crystal; case; theory; remark; oxygen–tantalum bond length [Å]; oxygen–hafnium bond length [Å]; height along the surface normal, measured from the adsorbate-free slab's topmost heavy atom [Å]
α-cristobalite SiO2(101) with 4.9 single silanols per nm²; "O atom (in C6H21HfN3O4Ta; bonded to Ta and Hf) of the adsorbed product of the step Ta-O-H* + Hf(NMe2)4 → Ta-O-Hf(NMe2)3* + HNMe2 (earlier: TaCl5 binds at O-H and loses Cl as HCl, then H2O replaces the grafted group's Cl with OH, releasing HCl (four times)), coverage 0.61 per nm²"; r2SCAN+rVV10; the product may have lower forms; 1.83; 2.02; 2.6